HSE06-D3(BJ)//r2SCAN+rVV10 run on hydroxylated (101) surface of α-cristobalite SiO2, 4.9 OH nm⁻², all single silanols, reaction O-Zr(NMe2)3* + H → O-Zr(NMe2)2* + HNMe2 (ligand's removal by a hydrogen atom; following O-H* + Zr(NMe2)4 → O-Zr(NMe2)3* + HNMe2; the grafted Zr is bonded to one O and one OH of the surface), 1.63 nm² simulation cell (remark: not checked against measurements; a lower path may exist; an electron probably moves on adsorption; the surface has already gained unpaired spins) finished: transition-state energy relative to the adsorbed state = 0.19 eV
rev-vdW-DF2//r2SCAN+rVV10 run on Si(001)-(2×1) with all other surface sites capped by Br, reaction AsH3(g) → AsH2* + H* (dissociative adsorption) at the two atoms of one dimer (bare Si and bare Si), 2.36 nm² simulation cell (remark: r2SCAN+rVV10 missed its lab check on barriers) finished: transition-state energy relative to the adsorbed state = 0.49 eV, transition-state energy relative to the separated reactants = -0.53 eV, barrier for the reverse reaction = 1.85 eV